{"compound": "TiMoN", "space_group": "I41md", "system": "(110) surface, 7.4 Å film", "method": "r2SCAN meta-GGA", "work function Φ [eV]": 3.4}
{"compound": "HfTiGeSiO8", "space_group": "Pm", "method": "revPBE", "remark": "doubtful: it includes the strain energy of another functional's geometry", "ΔEf [eV/atom]": -2.5}